DFT results

DFT-PBEsol run on La₆WO₁₂ (space group No. 148) finished: theoretical least direct gap = 3.20 eV
r2SCAN+rVV10 run on Eu7Er8NbTe16 (space group R-3m) finished: volume = 29.9 Å³ per atom
DFT-r2SCAN run on Ag2Zn2Al (space group C2/c) finished: density = 7.97 g/cm³, energy above competing phases = 13 meV/atom, cohesive energy = 2.49 eV/atom, states at Fermi level = 0.22 per eV per atom
DFT-r2SCAN run on orthorhombic samarium orthochromite finished: formation energy = -3.18 eV per atom
r2SCAN+rVV10 run on LiPrP (space group P4/nmm) (remark: 4f moments left out) finished: magnetic moment = 0.00 μB per atom
r2SCAN+U run on Hf₂GeO₆ (space group No. 12) finished: shear modulus = 115 GPa, Young's modulus = 295 GPa
a learned potential (on structures that it relaxed and DFT didn't) run on norbergite-type Fe₃BO₆, ion: Cu, by: interstitial, directions: 1 finished: migration barrier for interstitial Cu along the easiest path, by a learned potential = 1.092 eV
the study of adsorption in HSE06+D4 (starting from r2SCAN+rVV10's structures) run on chalcopyrite silver aluminum ditelluride (110) finished: adsorption energy of CO by HSE06+D4 = -0.60 eV
DFT-r2SCAN run on HfPdGe (112) (space group No. 62) finished: surface energy = 1.86 J/m²
DFT-r2SCAN run on ZrTi2Ga5 (space group I4/mmm) finished: shear modulus = 78 GPa, Young's modulus = 191 GPa
DFT-r2SCAN run on antiperovskite Co₃ZnN finished: theoretical band gap = 0.00 eV
DFT-r2SCAN run on IrVO₅ (111̄) (space group No. 15) finished: surface energy = 0.77 J/m²